First-principles data

r2SCAN+rVV10 gives Ca3Li2Cl8 in Cmce a mean Bader atomic volume of lithium of 3.8 Å^3, a mean Bader atomic volume of calcium of 13.1 Å^3 and a mean Bader atomic volume of chlorine of 34.8 Å^3.